Ag$_2$GaAlS$_4$ in I$\bar{4}$, No. 82 by DD-r2SCANH with spin-orbit coupling → offset of the lowest direct gap above the band gap computed with DD-r²SCANH 0.00 eV
CsCl-type TbMg(110)/post-perovskite CaPtO$_3$(110) interface by r2SCAN+rVV10 with HSE06 band edges (remark: this method failed a lab check: a barrier's change between two metals on one substrate; 4f levels left out) → n-SBH 1.93 eV, p-SBH 1.18 eV